DFT results

Calculations on the CH2CH2CH2CHCH ring adsorbed on the Si-terminated (011) face of RhSi in the MnP structure (cell setting b < a < c) with rev-vdW-DF2 (remark: this method missed its lab check on binding energies) yield an adsorption Gibbs free energy ΔG_ads(T, p) at T = 200 °C and p = 10 Pa, harmonic approximation of 0.31 eV, an adsorption Gibbs free energy ΔG_ads(T, p) at T = 300 °C and p = 10 Pa, harmonic approximation of 0.60 eV and an adsorption Gibbs free energy ΔG_ads(T, p) at T = 400 °C and p = 10 Pa, harmonic approximation of 0.88 eV.

With HSE06 on r²SCAN geometries, we obtain for a Ga atom (bonded to 4 O; 3.27 Å from the defect) at an O vacancy holding one H (charge +1; as H on metal; the missing O was bonded to 1 In, 2 Ga and 1 Zn; nearest metals Ga at 1.7 Å, In at 2.5 Å, Ga at 2.6 Å, Zn at 2.7 Å and Ga at 3.4 Å) in underdense amorphous InGaZnO4 of density 5.53 g/cm³ (remark: such values missed their lab check; a learned potential made the glass) a ⁷¹Ga NMR quadrupolar coupling parameter C_Q of -17.1 MHz.

With r²SCAN-D4//ωB97X-D3(BJ), we obtain for the gas-phase electron-impact dissociative ionization e + SiCl(OSiH3) → SiCl⁺ + SiH3O + 2e (remark: not checked against measurements) a 0 K thermochemical threshold energy of 12.71 eV.

Calculations on the gas-phase dissociation Hf(MeCp)2(OMe)⁻ → Hf(MeCp)2⁻ + OCH3 with ωB97M-V//ωB97X-D3(BJ) (remark: not checked against measurements; more diffuse functions might bind the anion more) yield a dissociation energy at 0 K of 5.04 eV.